First-principles data

Crystal; Space group; Case; Theory; Remark; Result
orthorhombic Al2Cd5ZnPt8; Amm2; -; GGA-PBEsol; -; cell volume per atom 15.8 A^3/atom
tetragonal NiPtCo2 (100) surface; I4/mmm; 7.2 Å thick; r2SCAN+rVV10; -; "DOS near EF (about ±0.2 eV) 0.919 states/eV per atom; spin polarization near EF -71.49 %; maximum local spin moment 2.213 μB"
triclinic Zn3As2O8; P-1; -; HSE; -; me* 0.34 m_e
trigonal Cd2MgTe3; P3m1; Bi on the Te site (site 3 of 6), sublattice concentration 1/18; HSEsol; doubtful; "net spin magnetisation per cell 0.000 μB; maximum local spin moment 0.000 μB"
tetragonal Zn2Rh4Sc2B; I4/mmm; -; MACE-MPA-0 (machine-learned potential); -; "C44 11.27 GPa; Poisson's ratio from the Hill-averaged bulk and shear moduli 0.399"
tetragonal V5Sb4; I4/m; Nb on the vanadium site (12-fold site), sublattice concentration 1/15; HSE; -; DOS near EF (about ±0.4 eV) 0.483 states/eV per atom
D022 Pt3V; -; Pd on the Pt site (site 1 of 2), sublattice concentration 1/24; r²SCAN; -; "cell length a 3.863 Å; cell length c 7.886 Å; doped-site bond distance d_avg, averaged over the 12 nearest neighbours 2.750 Å; relative change in mean atomic volume -0.110 %"
WC-type zirconium monotelluride; -; I on the Te site, sublattice concentration 1/18; LDA; -; DOS near EF (about ±0.4 eV) 0.378 states/eV per atom
Y2N; R-3m; -; MS0; -; "DOS near EF (about ±0.2 eV) 0.598 states/eV per atom; mean magnitude of the group velocity on the Fermi surface 3.785 10⁵ m/s"
tetragonal ScY4P5; I4/m; neutral vacancy on the P sublattice (next to 2 Sc and 4 Y), 30-atom simulation cell; vdW-DF2; -; DOS near EF (about ±0.4 eV) 0.229 states/eV per atom
barite-type TlO4Cl (001) surface; -; 11.2 Å thick; HSEsol+SOC; -; VBM depth below vacuum 8.49 eV
tetragonal ordered In0.4Ga0.6Sb (100) surface; I-4m2; 6.7 Å thick; HSE; -; VBM depth below vacuum 4.86 eV
monoclinic Ge2SbSe3; P21/m; -; r2SCAN+rVV10; -; "cell length a 7.883 Å; lattice parameter b 3.717 Å; cell length c 10.60 Å; density 5.390 g/cm3; mean distance to the closest neighbouring atom 2.536 Å; lattice parameter β (conventional cell) 90.04 °"
monoclinic gallium(II) iodide (GaI2); C2; -; HSE12s; -; calculated lowest direct bandgap 3.441 eV
cubic SrBa4B3N6; Im-3m; -; SCAN+rVV10; -; DOS near EF (about ±0.4 eV) 0.459 states/eV per atom
trigonal ordered PtS0.25Se1.75; P3m1; I on the Se site (site 1 of 7), sublattice concentration 1/21; r2SCAN+D3(BJ); -; DOS near EF (about ±0.4 eV) 0.265 states/eV per atom
HfPdNiAl; P63mc; Cu substituting for Ni, 1 in 8; HSE; -; substitution energy 0.49 eV
In8Te2Se3S3; -; neutral Te vacancy (site 2 of 2) in a sheet, 32-atom cell; HSE; -; "calculated maximum gap around the Fermi energy 1.184 eV; calculated highest occupied to lowest unoccupied eigenvalue gap 1.184 eV"
tetragonal SnNi5Ge; P4/mmm; Sb on the Ge site, sublattice concentration 1/4; optB88-vdW; -; substitution energy 0.68 eV
hexagonal GaZnTa4C2; P-6m2; -; optB88-vdW; doubtful: it includes the strain energy of another functional's geometry; formation energy from the elements -0.52 eV/atom
tetragonal Ru4VZr5 (101) surface; P4/mmm; 12.7 Å thick; r²SCAN; doubtful; spin polarization near EF -21.15 %
Ba4PtP; C2/c; (001) surface, 9.5 Å film; GGA-PBEsol; -; γ_surf 0.32 J m-2
monoclinic cobalt phosphoselenide (CoPSe); P21/c; (100) face, 11.1 Å thick; r2SCAN+rVV10; -; VBM depth below vacuum 5.08 eV
Fe4PdNi5; Pmmm; -; r²SCAN; -; "cell length a 2.565 Å; lattice parameter b 3.506 Å; cell length c 12.83 Å"
tetragonal Cu2RhMg3; P4/mmm; -; PET-OMAD-S (machine-learned potential); -; "modulus of rigidity (Hill average) 40.87 GPa; isotropic Young's modulus in the Voigt–Reuss–Hill (VRH) scheme 105.3 GPa; C11 116.6 GPa; C12 70.58 GPa; C13 69.52 GPa; C33 98.61 GPa"
Ru3Ni; P-6m2; -; HSE; -; DOS near EF (about ±0.4 eV) 0.675 states/eV per atom
rhombohedral Bi2SbTe; R-3m; -; GGA-PBEsol; -; "DOS near EF (about ±0.2 eV) 0.655 states/eV per atom; mean magnitude of the group velocity on the Fermi surface 10.01 10⁵ m/s; modulus of rigidity (Hill average) 16.86 GPa; isotropic Young's modulus in the Voigt–Reuss–Hill (VRH) scheme 45.92 GPa; C11 86.43 GPa; C12 41.49 GPa"
orthorhombic Ag12CuZn2; Immm; -; r2SCAN+rVV10; doubtful: it includes the strain energy of another functional's geometry; formation energy from the elements 0.02 eV/atom
trigonal BeBaPH (11-20) surface; P3m1; 13.9 Å thick; HSE; -; γ_surf 0.54 J m-2
hexagonal CoW (10-10) surface; P63/mmc; 12.4 Å thick; vdW-DF3-opt2; -; DOS near EF (about ±0.2 eV) 0.987 states/eV per atom
RaMnTeO6; P312; neutral Mn interstitial, 27-atom cell; HSE; -; "calculated maximum gap around the Fermi energy 1.711 eV; calculated highest occupied to lowest unoccupied eigenvalue gap 0.000 eV; net spin magnetisation per cell 16 μB; maximum local spin moment 4.466 μB"
trigonal Mg4SiGeO8; P3m1; -; GGA-PBEsol; -; compression modulus 115 GPa